Computed values

GGA-PBEsol run on Cd2GeSiP4 (I-4), Sn substituting for P, 1 in 20 finished: substitutional energy = 1.64 eV
OFR2 run on CrTi2Zn (P4/mmm) finished: density of states within about 0.4 eV of the Fermi energy = 1.031 states/eV per atom
PBE0 run on Zn2Cd3SeTe4 (P1) finished: calculated band gap = 2.28 eV
HSE06+D3(BJ) run on MoSe3TeW (P-3m1), I substitutional on Te (I_{Te}), substituted fraction x = 1/8 (remark: doubtful) finished: calculated largest gap near E_F = 0.214 eV
r²SCAN run on In8Ga4Sb9P3 (Fmm2) finished: average nearest-neighbor distance around Sb (CN = 4) = 2.770 angstrom
r2SCAN-L run on IrSnSe4 (C2/m) finished: density of states within about 0.4 eV of the Fermi energy = 0.619 states/eV per atom
r2SCAN+rVV10 run on F3InMn (Ama2), (100) surface plane, 4.1-Å-thick slab (remark: not the ground state) finished: IP = 5.71 eV
r2SCAN+rVV10 run on Ag3Ni3O8Te (C2/m), neutral Ag vacancy (V_{Ag}) (site 2 of 2), 30-atom simulation cell finished: density of states within about 0.4 eV of the Fermi energy = 0.168 states/eV per atom, M_tot per cell = 9 μ_B, largest single-site spin moment (m_max) = 1.603 μ_B
r²SCAN run on YMnAl3 (Pm-3m) finished: VRH Poisson's ratio = 0.286, v_L (polycrystal) = 6.238 km s⁻¹, polycrystalline shear wave velocity = 3.416 km s⁻¹, Debye temperature from elastic constants = 429.3 K
MACE-MPA-0+D3(BJ) (machine-learned potential) run on RbScTe2 (P63/mmc) finished: elastic modulus C44 = 21.71 GPa, VRH Poisson's ratio = 0.246, v_L (polycrystal) = 3.526 km s⁻¹, polycrystalline shear wave velocity = 2.046 km s⁻¹, Debye temperature from elastic constants = 210.6 K
HSE run on Mg5Pt2 (C2/c), (001) surface plane, 3.7-Å-thick slab (remark: doubtful: it includes the strain energy of another functional's geometry) finished: E_surf = 1.03 J/m2
HSE run on CuLaRhY, (110) film, around 10 angstroms thick, outermost lanthanum swapped out for scandium finished: E_vac − E_F = 3.07 eV